According to r2SCAN with the coupling to phonons, YSc2Se3 (P-3m1) has a Sommerfeld coefficient γ in r2SCAN of 17.31 mJ/(mol K²).
According to r2SCAN with the coupling to phonons, Sc6SeS5 (P-3m1) has a Sommerfeld coefficient γ in r2SCAN of 20.74 mJ/(mol K²).
At the r2SCAN with the coupling to phonons level, MgAg4 (I4/m) shows a Sommerfeld coefficient γ in r2SCAN of 3.80 mJ/(mol K²).
At the r2SCAN with the coupling to phonons level, Rh2Ge (Fm-3m) shows a Sommerfeld coefficient γ in r2SCAN of 5.49 mJ/(mol K²).
According to r2SCAN with the coupling to phonons, Pd4BH2 (Cmmm) has a Sommerfeld coefficient γ in r2SCAN of 4.49 mJ/(mol K²).
According to r2SCAN with the coupling to phonons, LaBi2 (Pnnm) has a Sommerfeld coefficient γ in r2SCAN of 4.24 mJ/(mol K²).
At the r2SCAN with the coupling to phonons level, BiPd4Te7 (R3) shows a Sommerfeld coefficient γ in r2SCAN of 27.71 mJ/(mol K²).
According to r2SCAN with the coupling to phonons, Co3BeSi4 (R3m) has a Sommerfeld coefficient γ in r2SCAN of 15.15 mJ/(mol K²).